Calculated properties

Sn$_3$WSe$_8$ [P-3m1, No. 164] by rVV10 (remark: doubtful: the cell and its end members may not have kept one structure) -> enthalpy of mixing ΔH$_{mix}$ from the P-3m1 end members SnSe$_2$ and WSe$_2$ 10.08 meV atom⁻¹
SnWSe$_4$ [P2/m, No. 10] by LDA+SOC (remark: doubtful: it includes the strain energy of another functional's geometry) -> enthalpy of mixing ΔH$_{mix}$ from the P-3m1 end members SnSe$_2$ and WSe$_2$ 51.41 meV atom⁻¹